Simulation summary

DFT-PBE predicts that LiNbO3 (C2/m) ((001) in-plane biaxial strain of -1%) has an elastic strain energy of 1.928 meV atom⁻¹ and a mean in-plane stress (negative in compression) of -2.223 GPa. PET-OMAD-S (machine-learned potential) predicts that PdNiGe2 (P2_1/m) (+3% biaxial strain in (001), no Poisson relaxation) has an elastic strain energy of 24.10 meV atom⁻¹ and a mean in-plane stress (negative in compression) of 8.249 GPa. DFT-PBEsol predicts that NaCl-type SrTe (-3.6% biaxial strain in (111), no Poisson relaxation) has an elastic strain energy of 25.62 meV atom⁻¹ and a mean in-plane stress (negative in compression) of -3.411 GPa. PBEsol+D3(BJ) gives AgCuS (Cmcm) (-3.6% biaxial strain in the (010) plane) (remark: doubtful: it relaxed to a cell whose proportions differ from the given one's by over 8%) an elastic strain energy of 13.36 meV atom⁻¹ and a mean in-plane stress (negative in compression) of -3.713 GPa. MACE-MPA-0 (machine-learned potential) predicts that CoAgNi (P3m1) (-0.75% uniaxial strain parallel to [0001]) has an elastic strain energy of 0.499 meV atom⁻¹ and an axial stress under uniaxial loading (tensile positive) of -1.609 GPa. DFT-PBEsol predicts that CaH12O6Br2 (P321) (+0.5% uniaxial strain parallel to [0001]) has an elastic strain energy of -0.037 meV atom⁻¹ and an axial stress under uniaxial loading (tensile positive) of 0.143 GPa. DFT-PBE gives β-Si3N4 ((0001) in-plane biaxial strain of -2.4%) (remark: doubtful: it includes the strain energy of another functional's geometry) an elastic strain energy of 29.64 meV atom⁻¹. PET-MAD-S 1.6+D3(BJ) (machine-learned potential) gives 1T-SnSe2 (P-3m1) (+2% uniaxial strain along [1-100]) an elastic strain energy of 2.941 meV atom⁻¹ and an axial stress under uniaxial loading (tensile positive) of 1.752 GPa.